First-principles data

At the r2SCAN level, substitutional Ge adjacent to substitutional N in C [#227] (charge -1, Cs symmetry, local vibrational mode: the only one) shows a harmonic ¹⁴N → ¹⁵N isotope shift for the defect N atom of -23.7 cm^-1.
At the ωB97M-V/C-PCM//B3LYP-D4 level, the aqueous cleavage of the Si-O bond of SiF3-OAl(OH)3⁻ (a cluster model of a silicate of Al) by F⁻ (3 further explicit waters, etchant at 1 mol/L, associative path) (remark: this method missed its lab check; continuum solvation is poor at so high a charge; the metal has fewer neighbors than in many solids, so may react far more easily than its film; the metal may hold too few waters; forms with a further bridge, which can be much lower, were left out) shows a free energy of activation ΔG_act (25 °C, max. rise from reactants or any prior minimum) of 50.4 kJ/mol and a lg(k/s⁻¹) per bond from Eyring theory at 25 °C and c(etchant) = 1 mol/L of 4.0.
At the PBEsol level, Mn_3 supported on Si(100)(2×1)-H, two H per dimer (one on each dimer atom) (lowest form found, including any reaction with the surface) (remark: the same calculation in r2SCAN+rVV10 missed its lab check; an atom lies within the surface; includes the cost of raising sunken adatoms to the surface; it reacts with the surface, and a lower structure may well be missing) shows a binding energy per atom relative to isolated adatoms (positive = bound) of 0.15 eV.
At the HSE06-D3(BJ) on r2SCAN+rVV10 geometries level, 1H-WS2 monolayer (free-standing) with two nearest-possible S vacancies on opposite faces, plus one C atom (where it lands) shows a calculated Γ-point band gap (79-atom sheet supercell) of 1.84 eV.
According to r2SCAN+rVV10, perovskite CaTiO3 with 1 Na for Ca and 1 Ta for Ti in 8 formula units (one quasi-random cell, stress-free, space group P1) (remark: not checked against measurements) has an average Ta–ligand bond length of 1.972 Å, a min. Ta bond length of 1.950 Å, an effective coordination number of Ta of 6, a maximum Ta displacement from the ideal position of 0.05 Å and a maximum O displacement from the ideal position of 0.50 Å.
At the r2SCAN + defect scattering theory level, an added W atom in W5Si3 [#140] (having taken the site of one Si, which it pushed off) (remark: not checked against measurements; less reliable, as a host atom has left its site; spin-orbit coupling would change it) shows a Tr(Δρ_0)/(3c) (c → 0) of 125 μΩ cm per at.%, a dilute-limit defect resistivity per at.% for current along a of 120 μΩ cm per at.% and a Δρ_0,c per at.% in the dilute limit of 135 μΩ cm per at.%.
According to r2SCAN+rVV10, the reaction SbH3(g) → SbH2* + H* (dissociative adsorption) at the two atoms of one dimer (bare Ge and bare Ge) on otherwise chlorine-terminated Ge(001) 2x1 surface (2.56 nm² cell) (remark: not checked against measurements) has a binding energy before reaction (negative if bound) of -1.29 eV and a reaction energy relative to the separated reactants of -2.19 eV.
According to r2SCAN on HSE06 geometries, Ca on Al's site next to Ga on Al's site in wurtzite AlN [P63mc] (charge +1, spin 1, about C1 symmetry, nucleus: Ga with 4 N at 1.92 to 1.95 Å, part of the defect, 1.95 Å from the atom with the most spin) has a ⁶⁹Ga quadrupole coupling constant of 19.4 MHz and a net unpaired spin inside the atomic Voronoi polyhedron of -0.006 electrons.
According to harmonic transition-state theory on optB88-vdW//rev-vdW-DF2, the surface reaction of Cu(1-dimethylamino-2-propoxide)2*, Cu(dmap)2* → Cu(CH3N(CH3)CH2CH(CH2)O)(dmap)* + H*, on Al-terminated θ-CuAl2(001) with 2.7 CH3CH(CH2)CH3 per nm² already adsorbed (1.83 nm² cell, dmap: 1-dimethylamino-2-propoxide) (remark: the same calculation in rev-vdW-DF2 missed its lab check on clean surfaces' barriers; the surface itself rearranges; the layer rearranges into a higher form than its reference, and a lower one may exist; the search may have missed a lower arrangement of the layer; may be too fast, as any rise to the separated fragments isn't counted) has a log10(k_1/s⁻¹), forward step, T = 200 °C of -5.1, a log10(k_1/s⁻¹), forward step, T = 300 °C of -2.0 and a log10(k_1/s⁻¹), forward step, T = 400 °C of 0.2.
According to r2SCAN with half a core hole, an O atom (neighbours Ga at 1.85 Å (which has 4 O), Ga at 1.86 Å (4 O), Zn at 1.99 Å (4 O)) in amorphous Ga-Zn oxide (Ga:Zn = 2:1) (defect-free, quenched sample 8, 1 eV broadening, energy scale calibrated to ZnO's measured peak) (remark: not checked against measurements; a learned potential made the glass) has a cross section at the 1st of 2 maxima in the O K-edge NEXAFS spectrum of 1.34 Mb and an O K-edge XANES peak height (absolute cross section, 2nd of 2 peaks) of 0.75 Mb.
At the PBEsol on HSE06 geometries level, La substituting for Hf adjacent to an O vacancy in zircon-type HfSiO4 (charge +2, spin 1/2, about C1 symmetry, nucleus: O with 1 Si at 1.60 Å, 1 Hf at 2.13 Å and 1 La at 2.43 Å, 2.41 Å from the atom with the most spin) (remark: the defect's images may have set the spin's place) shows a ¹⁷O isotropic hyperfine coupling constant of -3.04 MHz, a uniaxial hyperfine constant b of the oxygen-17 nucleus (A∥ = a + 2b) of -18.2 MHz, a C_Q(¹⁷O) of 3.48 MHz and a net unpaired spin inside the atomic Voronoi polyhedron of 0.110 electrons.
According to transition-state theory on r2SCAN+rVV10, a single Cr adatom at a close-packed step on the Al(100) surface (remark: this method missed its lab check on barriers; the prefactor is assumed, and may be tenfold off) has an interlayer mass-transport rate per path, exchange mechanism, downward, at 25 °C of 55000 s⁻¹, an interlayer mass-transport rate per path, exchange mechanism, downward, at 100 °C of 2.1e+06 s⁻¹, an interlayer mass-transport rate per path, exchange mechanism, downward, at 250 °C of 1.4e+08 s⁻¹ and an interlayer mass-transport rate per path, exchange mechanism, downward, at 400 °C of 1.4e+09 s⁻¹.
According to HISS, Y substituting for Zr in monoclinic ZrO2 [#14] (net spin 1 μB at charge 0 and 0 μB at charge -1) (remark: the same atoms are lower as another defect; from an extrapolated curve; such values missed their lab check) has an E(q = 0, R_eq of q = -1) − E(q = 0, R_eq of q = 0) of 1.36 eV and a Huang–Rhys factor S for relaxation in charge state 0 from the geometry of charge state -1 of 35.
According to r2SCAN with a full core hole, an O atom (neighbours Zn at 2.01 Å (which has 4 O), In at 2.04 Å (6 O), Zn at 2.07 Å (4 O), In at 2.11 Å (6 O)) in amorphous In-Zn oxide (In:Zn = 5:1) (defect-free, quenched sample 6, 1 eV broadening, energy scale calibrated to ZnO's measured peak) (remark: not checked against measurements; a learned potential made the glass) has a cross section at the 1st of 3 maxima in the O K-edge NEXAFS spectrum of 0.83 Mb, an O K-edge XANES peak height (absolute cross section, 2nd of 3 peaks) of 0.79 Mb and an O K-edge XAS peak height (absolute cross section, 3rd of 3 peaks) of 0.87 Mb.
At the HSE06 ΔSCF on r2SCAN geometries level, the metal atom (of those within 4 Å) whose 1s level changes most at an O vacancy (charge +2) in amorphous Ga-Zn-O with Ga:Zn = 1:2 (remark: not checked against measurements; a learned potential made the glass; without the cell's charged background, about 0.2 eV higher per unit of positive charge; some sites include a lasting rearrangement of the glass) shows a Ga 2p XPS binding-energy shift from the element's average in the defect-free film (mean over 6 Ga-occupied sites) of 0.47 eV, a ΔE_B(Ga 2p) relative to the Ga average in the defect-free film (minimum of 6 Ga sites) of -0.35 eV, a highest Ga 2p core-level shift among 6 Ga sites, relative to the mean Ga 2p binding energy of the defect-free film of 1.07 eV, a mean Ga 2p core-level binding-energy shift over the 3 sites bonded to 3 O (relative to the Ga mean in the defect-free film) of 0.88 eV and a mean Ga 2p core-level binding-energy shift over the 3 sites bonded to 4 O (relative to the Ga mean in the defect-free film) of 0.05 eV.
At the HSE06 on r2SCAN geometries level, an In atom (neighbours O at 2.11, 2.11, 2.11, 2.16 and 2.17 Å; nearest metal In at 3.06 Å; 4.85 Å from the defect) at an O vacancy with one H 2.0 Å away (charge 0; as H on metal; the missing O was bonded to 2 In and 2 Zn; the metals nearest to the vacant site are In at 2.1 Å, In at 2.2 Å, Zn at 2.2 Å, Zn at 2.4 Å and Zn at 3.4 Å) in amorphous In-Ga-Zn-O (In:Ga:Zn = 2:1:1) (remark: a learned potential made the glass; it may ionize in a larger cell; this form is never the stable one in HSE06) shows a s-orbital spin population in the atom's PAW sphere of 0.004 electrons, a spin-up minus spin-down p occupancy of the atom's PAW sphere of 0.001 electrons and a n_d↑ − n_d↓ in the atom's PAW sphere of 0.000 electrons.